Computed values

Hg at the Σ9 (221)[1-10] symmetric tilt grain boundary in fcc Al, one solute atom per 0.96 nm² / RPBE (remark: the same calculation in r2SCAN missed its lab check) / minimum segregation energy over all sites, relative to a substitutional site in bulk Al (negative if bound): -0.36 eV